Calculated properties

Compound & Symmetry & Theory & Result & observed \\
\hline
Ge1 S4 Sc2 & Pnma & r2SCAN & highest lattice vibrational frequency 387 cm^-1; highest LO phonon frequency at Γ 387 cm^-1; DOS-weighted average phonon frequency ω$_{av}$ 206 cm^-1; Debye temperature Θ$_{D}$ based on the mean phonon frequency ⟨ω⟩ 395 K; largest phonon DOS gap 0 cm^-1; phonon zero-point energy E$_{ZP}$ 38.3 meV per atom & - \\
hcp Ni & P63/mmc & r2SCAN & highest lattice vibrational frequency 287 cm^-1; DOS-weighted average phonon frequency ω$_{av}$ 193 cm^-1; Debye temperature Θ$_{D}$ based on the mean phonon frequency ⟨ω⟩ 371 K; largest phonon DOS gap 0 cm^-1; phonon zero-point energy E$_{ZP}$ 36.0 meV per atom; constant-volume specific heat (Cv, 298 K) 0.394 J/(g K) & Ni (fcc, Fm-3m): Debye temperature 390 K \\